DFT results

phonons at Γ and the response to a field (r2SCAN+rVV10) predicts that Bi4In2S9 (space group P-3c1) has a static permittivity, as AMSET was given it of 37.3 and a polar phonon's effective energy of 32 meV. phonons at Γ and the response to a field (r2SCAN+D4) predicts that As2Te2Se (space group R-3m) (temperature: 900, bands: hse06, carriers: holes, doping: 19) has a static permittivity, as AMSET was given it of 223.7 and a polar phonon's effective energy of 22 meV.